rubidium lead trifluoride (RbPbF3) (#198)
functional: r2SCAN
volumetric mass density: 5.19 g/cm^3
decomposition energy (negative if stable): 49 meV per atom
E_coh: 3.89 eV/atom

AuMnTe4 (#10)
functional: r2SCAN
volumetric mass density: 7.30 g/cm^3
decomposition energy (negative if stable): 7 meV per atom
E_coh: 2.86 eV/atom
N(E_F): 0.29 per eV per atom